DFT results

ferroelectric orthorhombic HfO2, Zr_Hf-Zr_Hf, charge -1, spin 1/2, about C1 symmetry, nucleus: Hf with 7 O at 2.04 to 2.27 Å, 3.52 Å from the atom with the most spin by DD-PBE0 on HSE06 geometries (remark: hardly checked against measurements for such a metal; the electron may be partly the host's own; the isotropic part lacks core polarization) => ¹⁷⁷Hf Fermi contact hyperfine interaction 11.7 MHz, ¹⁷⁷Hf anisotropic hyperfine parameter b (A∥ = a + 2b) 0.34 MHz